VW5Sn [I4/mmm] was studied in DFT-r2SCAN (remark: the magnetic order is undecided), where its magnetic moment per atom equals 0.00 μB/atom. Within DFT-r2SCAN, tetragonal Ge5MoNb4Sb5 [P4/nmm] (remark: the magnetic order is undecided) is found to have a magnetic moment per atom of 0.00 μB/atom. Within DFT-r2SCAN, tetragonal BaP2Re2 [I4/mmm] (face: (0 0 1)) is found to have an area-weighted mean surface energy from the Wulff construction of 1.05 J m⁻², a fraction of the Wulff shape covered by the predominant {hkl} family of 36 %, a flatness of the Wulff construction of 1.6, a Wulff shape elongation of 1, a degree of sphericity of the equilibrium crystal habit of 0.90 and a formation energy at a particle size of 5 nm of -0.452 eV atom⁻¹. Within DFT-r2SCAN, rhombohedral Hf8In4N5 [R-3m] is found to have a formation enthalpy of -1.23 eV atom⁻¹.